First-principles data

When the reaction MoCl5 → MoCl4* + Cl* at a full inhibitor layer of pyridine (bound by pyridine → pyridine*; 2.5 per nm²), less one molecule per cell, on bare (0001) face of ruthenium (surface cell area 1.57 nm²) is calculated with optB88-vdW//r2SCAN+rVV10 (remark: not checked against measurements), the saddle-point energy relative to the isolated reactants is -5.09 eV, the activation energy from the adsorbed state is 0.11 eV, the shift of the transition-state energy by the inhibitor, inhibited less uninhibited surface, each at its best site is -0.13 eV and the reaction energy with the products still adsorbed, referenced to the separated reactants is -5.47 eV.